Compound & Symmetry & Functional & Average Bader charge of Ni [e] & Average Bader charge of In [e] & Average Bader charge of As [e] \\
\hline
Ni7InAs2 & I4/mmm & r2SCAN & 0.00 & 0.52 & -0.26 \\